DFT results

A surface P atom (bonded to 3 In, and to C of the adsorbate; 0.3 Å below the adsorbate-free surface's top heavy atom) beside reacted InMe3 (split into C2H6In (on In and P) and CH3 (on P)) on clean (110) surface of InP (surface coverage 0.68 nm⁻²) was studied in HSE06 ΔSCF on r2SCAN+rVV10 geometries (remark: its lab check passed, but had no case like this; other products may be lower), where its P 2p3/2 binding energy (referenced to the vacuum level of the adsorbate-free surface, calibrated to one measured line) equals 133.88 eV and its EB(P 2p3/2) − EB(substrate P 2p3/2) equals 0.54 eV.

A P atom (bonded to 3 O and C) of intact adsorbed BuPO3H2 on clean Cu(111) surface (surface coverage 0.67 nm⁻²) was studied in RPBE ΔSCF on r2SCAN+rVV10 geometries (remark: its lab check passed, but had no case like this), where its P 2p3/2 core-level binding energy relative to EF (calibrated against one experimental peak) equals 133.70 eV.

Within HSE06 ΔSCF on r2SCAN+rVV10 geometries, a P atom (in a molecule with no bond to the surface; bonded to 4 O) of intact adsorbed PO(OMe)3 on low-cristobalite SiO2 (101) facet terminated by single silanols at 4.9/nm² (surface coverage 0.61 nm⁻²) (remark: its lab check passed, but had no case like this) is found to have a P 2p3/2 binding energy (referenced to the vacuum level of the adsorbate-free surface, calibrated to one measured line) of 140.30 eV.